Calculated properties

1. AgS2Y (space group Pmm2, no. 25): GGA-PBEsol (remark: without LO-TO splitting) top optical phonon 301 cm⁻¹
2. Al4As3Sb (space group P21, no. 4): GGA-PBEsol (remark: without LO-TO splitting) top optical phonon 340 cm⁻¹
3. NiSi2Ti (space group P4/nmm, no. 129): PET-OMAD-S (machine-learned potential) (remark: without LO-TO splitting) top optical phonon 389 cm⁻¹
4. MoZr4 (space group C2/m, no. 12): GGA-PBEsol (remark: without LO-TO splitting) top optical phonon 192 cm⁻¹
5. Au2Pt3 (space group P-3m1, no. 164), +3% (11-20) biaxial strain: PET-OMAD-S (machine-learned potential) (remark: without LO-TO splitting) top optical phonon 142 cm⁻¹
6. elpasolite AlH6K2Li, under biaxial strain of +1.6% in the (001) plane, other dimensions fixed: GGA-PBEsol (remark: without LO-TO splitting) top optical phonon 1451 cm⁻¹
7. Ga3InP4 (space group Pm, no. 6): HSE06 (remark: without LO-TO splitting) top optical phonon 387 cm⁻¹
8. Cu2In2Sb (space group P-3m1): MACE-MPA-0 (machine-learned potential) (remark: without LO-TO splitting) top optical phonon 127 cm⁻¹
9. AlAsInP (space group Pmm2, no. 25), -0.75% uniaxial strain parallel to [001]: PET-MAD-S 1.6 (machine-learned potential) (remark: without LO-TO splitting) top optical phonon 416 cm⁻¹
10. FeGeN2 (space group P63/mmc, no. 194): HSE06 (remark: without LO-TO splitting) top optical phonon 782 cm⁻¹
11. Al4CaRhSi2 (space group P4/mmm, no. 123): HSE06 (remark: without LO-TO splitting) top optical phonon 458 cm⁻¹
12. B2 CoFe (space group Pm-3m, no. 221), +1.2% (110) biaxial strain: GGA-PBEsol (remark: without LO-TO splitting) top optical phonon 254 cm⁻¹
13. CaMn2Sb2 (space group P21/m, no. 11): r²SCAN (remark: doubtful: it relaxed to a cell whose proportions differ from the given one's by over 8%; without LO-TO splitting) top optical phonon 220 cm⁻¹
14. BaO3Pd (space group P63mc, no. 186), +2.4% strain along [11-20], no Poisson relaxation: r²SCAN (remark: without LO-TO splitting) top optical phonon 601 cm⁻¹
15. As2BaCaLi2 (space group P-3m1, no. 164), in the Li2BaCaP2 lattice: GGA-PBEsol (remark: without LO-TO splitting) top optical phonon 436 cm⁻¹
16. CNVZr (space group R3m, no. 160): PET-OMat-S (machine-learned potential) (remark: without LO-TO splitting) top optical phonon 625 cm⁻¹